First-principles data

formula, case, functional, remark, segregation energy from its most stable site in bulk Cu (negative if bound) (most stable site) [eV]
N at the Σ11 (332)[1-10] symmetric tilt grain boundary in fcc Cu, 0.83 solute atoms per nm², PBEsol, the same calculation in r2SCAN missed its lab check, -0.75